Calculated properties

potassium lithium zinc bromide (K2LiZnBr5) (Cmc21)
functional: r²SCAN+rVV10
electron density of states mass: 0.47 m_e
effective density of conduction states at 300 K: 8e+18 per cm³
distance to the next conduction band: 0.59 eV
hole mass: 2.2 m_e
hole density of states mass: 4.5 m_e
effective density of valence states at 300 K: 2.4e+20 per cm³

K5CmO5 (C2/m)
functional: r2SCAN
electron density of states mass: 6.7 m_e
effective density of conduction states at 300 K: 4.3e+20 per cm³
distance to the next conduction band of its spin: 0.14 eV
hole mass: 1.2 m_e
hole density of states mass: 7.9 m_e
effective density of valence states at 300 K: 5.6e+20 per cm³

SrNb10SiO19 (P63)
functional: r2SCAN
electron density of states mass: 6.9 m_e
effective density of conduction states at 300 K: 4.5e+20 per cm³
distance to the next conduction band of its spin: 0.00 eV
hole mass: 8.1 m_e
hole density of states mass: 8.1 m_e
effective density of valence states at 300 K: 5.8e+20 per cm³

potassium praseodymium dysprosium oxide (K3PrDy2O6) (C2/m)
functional: r2SCAN
electron density of states mass: 1.4 m_e
effective density of conduction states at 300 K: 4e+19 per cm³
distance to the next conduction band: 0.70 eV
hole mass: 3.1 m_e
hole density of states mass: 5.6 m_e
effective density of valence states at 300 K: 3.3e+20 per cm³